Calculated properties

BLYP+D3(BJ) predicts that C substituting for N in Li3N [P6/mmm] (1 in 8) has a total spin moment ms of the cell of 1 Bohr magnetons and a maximum spin magnetic moment on a single atom of 0.594 Bohr magnetons.
DFT (LDA) predicts that Ca substituting for Y (next to 4 Au and 4 Ga) in Y3Au2Ga [P4/mmm] (1 in 12) has a density of states N(E) averaged over approximately EF ± 0.4 eV of 0.656 states/eV per atom.
MS-PBEl predicts that NbW2 [Cmmm, #65] has a density of states N(E) averaged over approximately EF ± 0.2 eV of 0.430 states/eV per atom.
DFT-HSE06 gives ordered Ga2Se1.5Te1.5 [Cm, #8] an average volume per atom of 29.3 Å³/atom.
MS-B86bl predicts that an IrPd3(100) slab [I4/mmm, #139] (slab thickness = 7.8 Å) has a density of states N(E) averaged over approximately EF ± 0.2 eV of 1.427 states/eV per atom.
DFT-PBEsol gives the (010) surface of InAl3P2As2 [Cm] (6.0 Å film) an electron affinity of 5.03 eV.
WC gives ordered Hf0.5Ti0.5Nb2Ga3 [C2/m, #12] a density of states N(E) averaged over approximately EF ± 0.4 eV of 0.489 states/eV per atom.
HSEsol predicts that a SrScCuTe3(010) slab [P21/m, #11] (slab thickness = 4.2 Å) has an ionization potential of 5.89 eV.
PET-OMAD-S (machine-learned potential) gives Ag2CdSnS2Se2 [P1, #1] a Hill shear modulus of 13.41 GPa, a Young's modulus E in the Hill approximation of 37.04 GPa, an ω_max(Γ) of the simulation cell of 326.0 cm^-1, a Poisson's ratio (Voigt–Reuss–Hill average) of 0.381, a polycrystalline longitudinal elastic wave velocity vl of 3.578 km s⁻¹ and a polycrystalline shear wave velocity of 1.567 km s⁻¹.
DFT-r2SCAN predicts that Au5Cu [Amm2] has a density of states N(E) averaged over approximately EF ± 0.2 eV of 0.291 states/eV per atom.
PET-OMat-S+D3(BJ) (machine-learned potential) gives WAlSe4 [C2/m, #12] an average volume per atom of 20.6 Å³/atom.
DFT-HSE06 gives a W substitutional on Fe (site 1 of 2) in orthorhombic FeSi2 (doped with 6.25% tungsten) a lattice constant a of 9.794 angstrom, a unit-cell parameter b of 7.710 angstrom, a lattice constant c of 7.794 angstrom, an average distance from the impurity site to the 8 nearest atoms of 2.471 angstrom and a change in average atomic volume of 1.800 %.
r2SCAN+rVV10 gives an As substitutional on S (site 1 of 2) in SnC2N2S2 [P-1, #2] (substitution level 1/8) a total spin moment ms of the cell of 1 Bohr magnetons and a maximum spin magnetic moment on a single atom of 0.185 Bohr magnetons.
DFT-PBEsol predicts that NbW2B6 [R-3m, #166] has an average volume per atom of 8.8 Å³/atom.
BEEF-vdW predicts that a neutral missing Cu atom in CuFeI4 [C2, #5] (36-atom cell, chemical potentials of the pure elements) (remark: doubtful: it includes the strain energy of another functional's geometry) has a formation energy of 0.61 eV.
HSE06+D3 predicts that a 2D form of ordered In0.5Ga0.5S0.5Te0.5 [P-3m1, #164] (1 ML) has a calculated bandgap of 0.81 eV.
DFT-r2SCAN predicts that a neutral missing Ni atom (12-fold site) in TiNi12 [I4/mmm, #139] (Ti-rich limit, 26-atom supercell) (remark: doubtful) has a formation energy of 1.13 eV.
evGW@r2SCAN predicts that Ag2HgGeTe2S2 [C2] has a calculated bandgap of 1.01 eV.
HISS predicts that a neutral missing Pd atom in LaPd2O4 [I41/a, #88] (periodic cell with 28 atoms) has a density of states N(E) averaged over approximately EF ± 0.4 eV of 0.268 states/eV per atom.
SevenNet-0+D3(BJ) (machine-learned potential) gives SrMgP2O7 [C2, #5] a K0 of 94 GPa.
r2SCAN+SOC gives Hf2PdAg3 [P4mm, #99] a density of states N(E) averaged over approximately EF ± 0.4 eV of 0.385 states/eV per atom.
rVV10 gives a 2D form of MnFeS2 [P-4m2, #115] (1 ML) (remark: doubtful) a cleavage energy of 0.42 J m-2.
DFT-r2SCAN gives Sr3Ga2GeSi [C2, #5] a lattice constant a of 6.362 angstrom, a unit-cell parameter b of 18.98 angstrom and a lattice constant c of 4.186 angstrom.
r2SCAN+rVV10 gives a neutral missing S atom (site 6 of 6) in HfZrPtS6 [P3m1, #156] (periodic cell with 36 atoms) (remark: doubtful: the moment doesn't fit the electron count, so bands are partly filled on this k-mesh) a total spin moment ms of the cell of 1.865 Bohr magnetons and a maximum spin magnetic moment on a single atom of 0.235 Bohr magnetons.